## ScH2Br (Pca2_1), neutral V_{Sc}, scandium-rich environment
r2SCAN meta-GGA results
defect formation energy: 5.1 eV

## (NH4)7Li(NH3)(IO4)8 (P1)
HSE06+D3 results
formation energy from the elements: -0.4 eV per atom

## Sr6MgHf(BO3)6 (R-3)
HSE06 hybrid DFT results
calculated band gap: 6.8 eV

## Ba3PO2N2F (C2/c)
HSE06 hybrid DFT results
calculated band gap: 4.2 eV

## K4CuCl5 (C2/m)
HSE06 hybrid DFT results
calculated Eg^dir: 4.89 eV

## Co3RuAl4 (R-3m), double counting: fixed, kelvin: 600, wavelength: 633
r2SCAN+DMFT at 600 K with a fixed double counting results
Eg from paramagnetic DMFT optics: 0.0 eV
R(633 nm) from DMFT: 53 %
optical absorption coefficient α at λ = 633 nm (DMFT): 60.3 per μm
optical spectral weight ratio SW_DMFT/SW_band (0.5 eV cutoff): 89 %
α_sol (flat metal surface, DMFT): 46 %
DMFT luminous transmittance of a 10 nm thick metallic film: 30 %

## ScTc4Ge2 (P42/mnm)
DFT (PBEsol) results
magnetic moment per atom: 0.0 Bohr magnetons per atom

## CaCO3 (R3m)
r2SCAN meta-GGA results
G: 36 GPa
tensile modulus: 91 GPa
experimental value: CaCO3 (R-3c): Young's modulus = 88.3 GPa (polycrystal, compacted powder, extrapolated to zero porosity, four-point beam bending); CaCO3 (calcite, R-3c): shear modulus = 32.28 GPa (298 K, Hill average of single-crystal stiffnesses, ultrasonic pulse)

## Ca3Ga2As2Te2 (R-3m)
r2SCAN+rVV10 results
volumetric mass density: 4.63 g/cc
energy relative to competing phases: 62 meV atom⁻¹
cohesive energy per atom: 3.87 eV per atom

## GeS2 (I-42d)
a fit to the RPA's screening (on r2SCAN's bands) results
inverse screening length: 0.82 Å⁻¹

## CaPbN (P4/nmm)
r2SCAN+rVV10 results
bulk modulus: 42 GPa

## BaLaCuTiO6 (P4/mmm), neutral V_{O}, oxygen-rich environment
r2SCAN+U results
defect formation energy: 0.0 eV

## Ir3GaSb (P4/nmm)
r2SCAN meta-GGA results
formation energy from the elements: -0.1 eV per atom

## NaBiHf2O6 (R3)
derived from HSE06, and from the study of self-trapping (r2SCAN, with the carrier's self-interaction removed), with any spin-orbit correction results
calculated band gap (including any spin-orbit correction) minus the self-trapped hole level depth: 2.49 eV

## Ca2PbF6 (P-3m1)
r2SCAN+rVV10 results
G: 34 GPa
tensile modulus: 90 GPa

## SmTc2Ge2 (I4/mmm)
r2SCAN meta-GGA results
remark: 4f moments left out
maximum atomic magnetic moment μ_max: 1.07 Bohr magnetons
magnetic polarization J: 0.32 T
absolute spin polarisation at the Fermi level: 3 %
lowest energy among non-FM spin configurations, referenced to FM: 8 meV per magnetic atom